1. YbPdAs in P6_3/mmc: r2SCAN bulk modulus 90 GPa
2. ZrV2B6 in P6/mmm: PBE bulk modulus 266 GPa
3. TiNi2Si2 in I4/mmm: r2SCAN bulk modulus 180 GPa
4. NaCuTe in P63/mmc: r²SCAN+rVV10 bulk modulus 39 GPa
5. PaPbSb in P4/nmm: r²SCAN+rVV10 bulk modulus 85 GPa
6. NiBe3 in P6_3/mmc: r2SCAN bulk modulus 158 GPa
7. ScPdBe in P6_3/mmc, spin-restricted: r2SCAN bulk modulus 106 GPa
8. BaPd2GeP in P4/nmm: r2SCAN bulk modulus 43 GPa
9. Au2IBr in P4_2cm: r²SCAN+rVV10 bulk modulus 19 GPa
10. Mg2NiCu3 in R-3m: r2SCAN bulk modulus 112 GPa
11. RbTl5S3 in Cm: r²SCAN+rVV10 bulk modulus 20 GPa
12. La2SiB7 in Cmmm: r2SCAN bulk modulus 153 GPa
13. KAg2BaTe4 in I4mm: r²SCAN+rVV10 bulk modulus 33 GPa
14. Sc3ZnC4 in Immm: r2SCAN bulk modulus 159 GPa
15. Pr3Pt3Bi4 in I-43d: r2SCAN bulk modulus 80 GPa
16. Mo3Ru2B2C2 in R3m: r2SCAN bulk modulus 308 GPa